Simulation summary

glassy InGaZnO$_4$, O atom (bonded to 2 In, 1 Ga and 1 Zn; 3.49 Å from the defect) at interstitial H (charge -1; as a hydroxyl; nearest metals Ga at 2.3 Å, Ga at 2.4 Å, Zn at 2.4 Å, In at 2.6 Å and Zn at 2.7 Å) / HSE06 on r2SCAN geometries (remark: such values missed their lab check; a learned potential made the glass; it may ionize in a larger cell; metals trap two of the electrons, and in HSE06 such forms are almost never as stable as charge +1; includes a lasting rearrangement of the glass) / ¹⁷O NMR quadrupolar coupling parameter C_Q -2.97 MHz